Computed values

According to r2SCAN, monoclinic intermetallic Ba3Zn3Al (space group C2/m) has a 5p orbital population per Ba atom (occupied states) of 6.0, an occupied Ba 5p band center relative to the Fermi level of -14.22 eV, a 3d orbital population per Zn atom (occupied states) of 10, an occupied Zn 3d band center relative to the Fermi level of -7.26 eV, a 3p orbital population per Al atom (occupied states) of 3.5 and an occupied Al 3p band center relative to the Fermi level of -1.68 eV.
At the r2SCAN level, Ca2Cu2Sn (space group C2/c) shows a 3d orbital population per Cu atom (occupied states) of 9.8, an occupied Cu 3d band center relative to the Fermi level of -3.15 eV, a 5s orbital population per Sn atom (occupied states) of 1.7, an occupied Sn 5s band center relative to the Fermi level of -7.63 eV, a 5p orbital population per Sn atom (occupied states) of 4.1 and an occupied Sn 5p band center relative to the Fermi level of -2.42 eV.
According to r2SCAN, monoclinic intermetallic Mg3Pd2Pt2 (space group C2/m) has a 4d orbital population per Pd atom (occupied states) of 9.6, an occupied Pd 4d band center relative to the Fermi level of -3.03 eV, a 5d orbital population per Pt atom (occupied states) of 9.4 and an occupied Pt 5d band center relative to the Fermi level of -2.90 eV.
At the r2SCAN level, tetragonal ScMnRuSi2 (scandium manganese ruthenium silicide) (space group I-4m2) shows a 3p orbital population per Si atom (occupied states) of 3.1 and an occupied Si 3p band center relative to the Fermi level of -3.71 eV.
According to r2SCAN, tetragonal LaCu2SbAs (space group P4/nmm) has a 4p orbital population per As atom (occupied states) of 3.7 and an occupied As 4p band center relative to the Fermi level of -3.84 eV.
At the r2SCAN+U level, monoclinic YCrTiO6 (yttrium chromium titanium oxide) (space group Cc) shows a 2p orbital population per O atom (occupied states) of 4.8 and a centre of gravity of the occupied O 2p states with respect to the top of the valence band of -2.83 eV.
According to r2SCAN, BaSrPd2In2 (space group P-3m1) has a 5p orbital population per Ba atom (occupied states) of 6.0, an occupied Ba 5p band center relative to the Fermi level of -13.92 eV, a 4d orbital population per Pd atom (occupied states) of 9.5, an occupied Pd 4d band center relative to the Fermi level of -2.78 eV, a 5s orbital population per In atom (occupied states) of 1.5 and an occupied In 5s band center relative to the Fermi level of -5.51 eV.
According to r2SCAN, Ce5AgSn3 (space group P63/mcm) has a 5d orbital population per Ce atom (occupied states) of 2.1, an occupied Ce 5d band center relative to the Fermi level of -1.63 eV, a 4f orbital population per Ce atom (occupied states) of 1.1, an occupied Ce 4f band center relative to the Fermi level of -0.45 eV, a 4d orbital population per Ag atom (occupied states) of 9.8 and an occupied Ag 4d band center relative to the Fermi level of -4.89 eV.
According to r2SCAN, tetragonal intermetallic FeRu5Ga4 (space group P4/mmm) has a 4p orbital population per Ga atom (occupied states) of 2.0 and an occupied Ga 4p band center relative to the Fermi level of -4.02 eV.
According to r2SCAN, monoclinic TlAgHfSeS2 (space group P21/m) has a 4p orbital population per Se atom (occupied states) of 4.7, a centre of gravity of the occupied Se 4p states with respect to the top of the valence band of -2.65 eV, a 3p orbital population per S atom (occupied states) of 4.7 and a centre of gravity of the occupied S 3p states with respect to the top of the valence band of -3.34 eV.
At the r2SCAN+rVV10 level, rhombohedral PuI2F (space group R3m) shows a 6d orbital population per Pu atom (occupied states) of 1.4, a centre of gravity of the occupied Pu 6d states with respect to the top of the valence band of -3.59 eV, a 5f orbital population per Pu atom (occupied states) of 5.2, a centre of gravity of the occupied Pu 5f states with respect to the top of the valence band of -1.03 eV, a 5p orbital population per I atom (occupied states) of 5.1 and a centre of gravity of the occupied I 5p states with respect to the top of the valence band of -2.37 eV.
According to r2SCAN+rVV10, Ca4Ni3Bi8 (space group P-4m2) has a 3d orbital population per Ni atom (occupied states) of 9.0, an occupied Ni 3d band center relative to the Fermi level of -1.74 eV, a 6s orbital population per Bi atom (occupied states) of 1.8, an occupied Bi 6s band center relative to the Fermi level of -10.95 eV, a 6p orbital population per Bi atom (occupied states) of 3.8 and an occupied Bi 6p band center relative to the Fermi level of -2.57 eV.
According to r2SCAN, monoclinic La4RuSi (lanthanum ruthenium silicide) (space group C2/c) has a 3p orbital population per Si atom (occupied states) of 2.9 and an occupied Si 3p band center relative to the Fermi level of -1.80 eV.
According to r2SCAN, Nb3W5 (space group Im-3m) has a 4d orbital population per Nb atom (occupied states) of 4.3, an occupied Nb 4d band center relative to the Fermi level of -2.30 eV, a 5d orbital population per W atom (occupied states) of 4.9 and an occupied W 5d band center relative to the Fermi level of -2.29 eV.
At the r2SCAN level, Ti4Co5Zn (space group P4/mmm) shows a 3d orbital population per Ti atom (occupied states) of 3.0, an occupied Ti 3d band center relative to the Fermi level of -2.42 eV, a 3d orbital population per Co atom (occupied states) of 7.8, an occupied Co 3d band center relative to the Fermi level of -2.50 eV, a 3d orbital population per Zn atom (occupied states) of 9.9 and an occupied Zn 3d band center relative to the Fermi level of -7.40 eV.
According to r2SCAN+rVV10, C4H6N2O4 (space group P-1) has a 2p orbital population per N atom (occupied states) of 4.0 and a centre of gravity of the occupied N 2p states with respect to the top of the valence band of -5.13 eV.
According to r2SCAN, orthorhombic intermetallic MnIr3Ga2 (space group Cmmm) has a 4p orbital population per Ga atom (occupied states) of 2.3 and an occupied Ga 4p band center relative to the Fermi level of -5.17 eV.
At the r2SCAN level, tetragonal intermetallic ScTiAl2 (space group P4/mmm) shows a 3d orbital population per Sc atom (occupied states) of 2.0, an occupied Sc 3d band center relative to the Fermi level of -1.72 eV, a 3d orbital population per Ti atom (occupied states) of 2.9, an occupied Ti 3d band center relative to the Fermi level of -1.45 eV, a 3p orbital population per Al atom (occupied states) of 2.4 and an occupied Al 3p band center relative to the Fermi level of -2.73 eV.
At the r2SCAN+rVV10 level, monoclinic K2Tl2HgBr6 (potassium thallium mercury bromide) (space group C2/m) shows a 3p orbital population per K atom (occupied states) of 6.0, a centre of gravity of the occupied K 3p states with respect to the top of the valence band of -12.42 eV, a 6s orbital population per Tl atom (occupied states) of 1.9, a centre of gravity of the occupied Tl 6s states with respect to the top of the valence band of -3.56 eV, a 6p orbital population per Tl atom (occupied states) of 0.8 and a 5d orbital population per Hg atom (occupied states) of 10.
At the r2SCAN level, TaVCr4 (space group F-43m) shows a 5d orbital population per Ta atom (occupied states) of 3.9, an occupied Ta 5d band center relative to the Fermi level of -2.48 eV, a 3d orbital population per V atom (occupied states) of 3.8, an occupied V 3d band center relative to the Fermi level of -1.88 eV, a 3d orbital population per Cr atom (occupied states) of 5.2 and an occupied Cr 3d band center relative to the Fermi level of -2.27 eV.
At the r2SCAN level, BaMg6Au3 (space group P21/m) shows a 5p orbital population per Ba atom (occupied states) of 6.0, an occupied Ba 5p band center relative to the Fermi level of -13.91 eV, a 5d orbital population per Au atom (occupied states) of 9.8 and an occupied Au 5d band center relative to the Fermi level of -5.02 eV.
At the r2SCAN level, orthorhombic intermetallic Ir5Ga6 (space group Immm) shows a 5d orbital population per Ir atom (occupied states) of 8.1, an occupied Ir 5d band center relative to the Fermi level of -3.36 eV, a 4s orbital population per Ga atom (occupied states) of 1.0, an occupied Ga 4s band center relative to the Fermi level of -8.22 eV, a 4p orbital population per Ga atom (occupied states) of 2.1 and an occupied Ga 4p band center relative to the Fermi level of -5.03 eV.
At the r2SCAN+rVV10 level, monoclinic Rb5KTe3 (rubidium potassium telluride) (space group C2/c) shows a 5p orbital population per Te atom (occupied states) of 5.4 and a centre of gravity of the occupied Te 5p states with respect to the top of the valence band of -0.26 eV.
At the r2SCAN level, luzonite-type In0.25Ga0.75N shows a 4p orbital population per Ga atom (occupied states) of 1.0, a centre of gravity of the occupied Ga 4p states with respect to the top of the valence band of -3.40 eV, a 2p orbital population per N atom (occupied states) of 4.2 and a centre of gravity of the occupied N 2p states with respect to the top of the valence band of -2.67 eV.
At the r2SCAN level, monoclinic intermetallic BaCuZn4 (space group C2/m) shows a 5p orbital population per Ba atom (occupied states) of 6.0, an occupied Ba 5p band center relative to the Fermi level of -14.01 eV, a 3d orbital population per Cu atom (occupied states) of 9.8, an occupied Cu 3d band center relative to the Fermi level of -3.31 eV, a 3d orbital population per Zn atom (occupied states) of 10 and an occupied Zn 3d band center relative to the Fermi level of -7.49 eV.
At the r2SCAN+rVV10 level, triclinic C10H9N3O2S (space group P-1) shows a 2p orbital population per N atom (occupied states) of 3.5, a centre of gravity of the occupied N 2p states with respect to the top of the valence band of -4.13 eV, a 3p orbital population per S atom (occupied states) of 1.5 and a centre of gravity of the occupied S 3p states with respect to the top of the valence band of -7.35 eV.
According to r2SCAN, cubic Cs2MnFe(CN)6 (space group Fm-3m) has a 5p orbital population per Cs atom (occupied states) of 6.0, a centre of gravity of the occupied Cs 5p states with respect to the top of the valence band of -8.64 eV, a 3d orbital population per Mn atom (occupied states) of 5.2, a centre of gravity of the occupied Mn 3d states with respect to the top of the valence band of -1.72 eV, a 3d orbital population per Fe atom (occupied states) of 6.8 and a centre of gravity of the occupied Fe 3d states with respect to the top of the valence band of -2.32 eV.
At the r2SCAN level, orthorhombic intermetallic ScMg5Cu6 (space group Cmmm) shows a 3d orbital population per Sc atom (occupied states) of 2.2, an occupied Sc 3d band center relative to the Fermi level of -1.99 eV, a 3d orbital population per Cu atom (occupied states) of 9.8 and an occupied Cu 3d band center relative to the Fermi level of -3.21 eV.
According to r2SCAN, Ca3Zn6Sn5 (space group Pmmn) has a 3d orbital population per Zn atom (occupied states) of 10, an occupied Zn 3d band center relative to the Fermi level of -7.77 eV, a 5s orbital population per Sn atom (occupied states) of 1.7, an occupied Sn 5s band center relative to the Fermi level of -7.53 eV, a 5p orbital population per Sn atom (occupied states) of 3.8 and an occupied Sn 5p band center relative to the Fermi level of -2.69 eV.
At the r2SCAN level, orthorhombic HfNbSi (hafnium niobium silicide) (space group Pnma) shows a 5d orbital population per Hf atom (occupied states) of 3.0, an occupied Hf 5d band center relative to the Fermi level of -1.89 eV, a 4d orbital population per Nb atom (occupied states) of 4.4, an occupied Nb 4d band center relative to the Fermi level of -1.83 eV, a 3p orbital population per Si atom (occupied states) of 3.0 and an occupied Si 3p band center relative to the Fermi level of -2.92 eV.
At the r2SCAN+U level, monoclinic LiSr3MoO6 (lithium strontium molybdenum oxide) (space group C2/c) shows a 4d orbital population per Mo atom (occupied states) of 3.5, a centre of gravity of the occupied Mo 4d states with respect to the top of the valence band of -4.89 eV, a 2p orbital population per O atom (occupied states) of 5.2 and a centre of gravity of the occupied O 2p states with respect to the top of the valence band of -3.27 eV.
According to r2SCAN, rhombohedral intermetallic Mg4PtCu2 (space group R-3m) has a 5d orbital population per Pt atom (occupied states) of 9.4, an occupied Pt 5d band center relative to the Fermi level of -3.46 eV, a 3d orbital population per Cu atom (occupied states) of 9.9 and an occupied Cu 3d band center relative to the Fermi level of -3.08 eV.